Zr substituting for Al at the Σ3 (112)[1-10] symmetric tilt grain boundary in CsCl-type RhAl, substituting on the most open Al site, one solute atom per 0.87 nm² by r²SCAN (remark: not checked against measurements) => segregation energy from substitutional solution in the RhAl bulk (negative when the solute is bound) -0.66 eV